Simulation summary

We ran HSE06 hybrid DFT on Al at the Ga position (Al_Ga) (next to 1 Ga and 3 Ir) in Ga3IrSc3 in C2/m, No. 12 (1-in-18 replacement) (remark: doubtful: the cells may differ in a second way, such as a distortion that only some of them made, so their differences needn't come from the stated change) and found that its density of states within about 0.4 eV of the Fermi level is 0.383 states/eV per atom.
We ran HSE06 hybrid DFT on a neutral Ni monovacancy (V_Ni) in Ga2Ni2Ba in I4/mmm, No. 139 (25 atoms/cell) and found that its density of states within about 0.4 eV of the Fermi level is 0.507 states/eV per atom.
When a neutral Ge monovacancy (V_Ge) (next to 1 Ge and 3 Si) in Ge4Si9C in Cm, No. 8 (28 atoms/cell) is calculated with r2SCAN meta-GGA (remark: doubtful: a label or description may not fit the structure that was computed), the density of states within about 0.4 eV of the Fermi level is 0.180 states/eV per atom.
When Re at the Mo position (Re_Mo) in Pt3Mo in P4/mmm, No. 123 (1-in-9 replacement) is calculated with vdW-DF-C09, the density of states within about 0.4 eV of the Fermi level is 0.816 states/eV per atom.
When B at the C position (B_C) (site 1 of 2) in Ga2V8C3N3 in P-3m1, No. 164 (doped with 11.1% boron) is calculated with DFT-LDA, the density of states within about 0.4 eV of the Fermi level is 0.623 states/eV per atom.
When neutral antisite Pt on the Fe sublattice (Pt_Fe) (next to 12 Fe and 2 Pt) in PtFe8 in I4/mmm, No. 139 (27 atoms/cell) is calculated with AM05, the density of states within about 0.4 eV of the Fermi level is 0.835 states/eV per atom, the spin polarisation near the Fermi level is -22.17 %, the net spin moment of the cell is 62.56 μB and the largest spin moment on one atom is 2.713 μB.
When As substituting for P in Ba5SbP2 in Fmmm (1 in 8) is calculated with HSE06 hybrid DFT, the density of states within about 0.4 eV of the Fermi level is 0.431 states/eV per atom.
When neutral interstitial In (In_i) in In2RhY6 in P-62m, No. 189 (27 atoms/cell) is calculated with v2-sregTM, the density of states within about 0.4 eV of the Fermi level is 1.106 states/eV per atom.
We ran r2SCAN-L on Pb at the Ta position (Pb_Ta) in α-Ta2C in P-3m1, No. 164 (1-in-18 replacement) and found that its density of states within about 0.4 eV of the Fermi level is 0.282 states/eV per atom.
When Ti at the Hf position (Ti_Hf) in NbZrHfN3 in P-6m2, No. 187 (1-in-8 replacement) is calculated with r2SCAN+SOC, the density of states within about 0.4 eV of the Fermi level is 0.238 states/eV per atom.
When a substitutional La impurity (La_W) (12-fold site) in W in Pm-3n, No. 223 (doped with 3.12% lanthanum) is calculated with r2SCAN meta-GGA, the density of states within about 0.4 eV of the Fermi level is 0.519 states/eV per atom.
When neutral antisite Ta on the In sublattice (Ta_In) in InTa3 in Pm-3n, No. 223 (32 atoms/cell) is calculated with HISS, the density of states within about 0.4 eV of the Fermi level is 0.875 states/eV per atom.
We ran HSE06 hybrid DFT on Al3Co3WTi in P-4m2, No. 115 and found that its density of states within about 0.4 eV of the Fermi level is 0.258 states/eV per atom, its spin polarisation near the Fermi level is -17.77 % and its largest spin moment on one atom is 2.142 μB.
When a neutral Sb monovacancy (V_Sb) in NiBa3Sb2O9 in P-3m1, No. 164 (30 atoms/cell) is calculated with DFT (PBEsol) (remark: doubtful: the moment doesn't fit the electron count, so bands are partly filled on this k-mesh), the density of states within about 0.4 eV of the Fermi level is 0.585 states/eV per atom, the spin polarisation near the Fermi level is -29.72 %, the net spin moment of the cell is 2.333 μB and the largest spin moment on one atom is 0.520 μB.
When Pt4SnSe10 in P-3m1, No. 164 is calculated with OFR2, the density of states within about 0.4 eV of the Fermi level is 0.194 states/eV per atom.
When BiCu2O4 in C2/c, No. 15 is calculated with AM05, the density of states within about 0.4 eV of the Fermi level is 0.476 states/eV per atom, the spin polarisation near the Fermi level is 1.50 % and the largest spin moment on one atom is 0.022 μB.
When W substituting for Nb in Ti3NbN in R-3m (1 in 7) is calculated with DFT-LDA, the density of states within about 0.4 eV of the Fermi level is 0.700 states/eV per atom.
When a neutral Ru monovacancy (V_Ru) (next to 3 Pd, 2 Pt, 3 Ru and 5 Si) in Pd2PtRu3Si3 in Pm, No. 6 (36 atoms/cell) is calculated with r2SCAN meta-GGA, the density of states within about 0.4 eV of the Fermi level is 0.604 states/eV per atom.
When Zr7HfN8 in P-6m2, No. 187 is calculated with BEEF-vdW, the density of states within about 0.4 eV of the Fermi level is 0.278 states/eV per atom.
We ran r2SCAN meta-GGA on Al8Mg3Ca in P3m1, No. 156 and found that its density of states within about 0.4 eV of the Fermi level is 0.409 states/eV per atom.
We ran HSE06 hybrid DFT on a neutral Te-on-Sc antisite (site 2 of 2) in Sc6As5Te in C2/m (36-atom cell) and found that its density of states within about 0.4 eV of the Fermi level is 0.235 states/eV per atom.
When Br at the Te position (Br_Te) (site 3 of 3) in Zr5Te6 in P-3m1, No. 164 (1-in-18 replacement) is calculated with HISS, the density of states within about 0.4 eV of the Fermi level is 0.378 states/eV per atom.
When Tl at the Ga position (Tl_Ga) (next to 2 Ga, 6 Zn and 4 Zr) in Ga3Zn3Zr2 in Pmmm, No. 47 (1-in-12 replacement) is calculated with r2SCAN+SOC, the density of states within about 0.4 eV of the Fermi level is 0.247 states/eV per atom.
We ran SCAN+rVV10 on a neutral Rh vacancy (site 1 of 2) in TaRu2RhAl2 in P4mm (48-atom cell) and found that its density of states within about 0.4 eV of the Fermi level is 0.515 states/eV per atom.